Simulation summary

At the r²SCAN level, the (10-10) surface of Nb2CoAl3 [P63/mmc] (13.3 Å film) shows a density of states N(E) averaged over approximately E_F ± 0.2 eV of 0.591 states/eV per atom.